DFT results

Crystal	Case	Functional	Remark	Share of the assigned vibration in the band [%]
low-cristobalite SiO₂(101) (single-silanol coverage: 4.9 nm⁻²)	band of the bend of OH bonded to Si (mixed with the Si-O stretch of OH bonded to Si; motion of the slab's own bonds; the higher in wavenumber of 2 such; one mode per cell) at the reacting site after the step O-HfCl3* + iPrOH → O-HfCl2(OiPr)* + HCl (earlier: HfCl4 binds at O-H and loses Cl as HCl), in-plane cell area of 1.6 nm²	r2SCAN+rVV10	the product may have lower forms	51
bare (110)-oriented Ta	band of the bend of CH bonded to two C and Ta (mixed with the C-C stretch of CH bonded to two C and Ta; bend of CH bonded to two C and two Ta; the higher in wavenumber of 2 such; one mode per cell) at the reacting site after the step RuCp2 → Ru(C5H5)* + C5H5*, in-plane cell area of 1.2 nm²	r2SCAN+rVV10	the product may have lower forms	47
hydroxylated α-Al2O3(0001), with 15.3 bridging OH per nm²	band of the antisymmetric deformation of CH3 bonded to Si (mixed with the antisymmetric deformation of CH3 bonded to N; 4 modes per cell) at the reacting site before the step O-H* + O-SiMe2(NMe2)* → (O)2SiMe2* + HNMe2 (earlier: SiMe2(NMe2)2 binds at O-H and loses NMe2 as HNMe2), 1.4 nm² cell	r2SCAN+rVV10	-	74
a-HfO₂ surface at a coverage of 6.7 OH/nm²	band of the bend of OH bonded to two Hf (mixed with the antisymmetric Hf-O stretch of O bonded to two Hf; the 4th highest in wavenumber of 5 such; one mode per cell) at the reacting site before the step O-HfCl3* + H2O → O-HfCl2(OH)* + HCl (earlier: HfCl4 binds at O-H and loses Cl as HCl), in-plane cell area of 1.2 nm²	r2SCAN+rVV10	one small patch, and a learned potential made the glass	77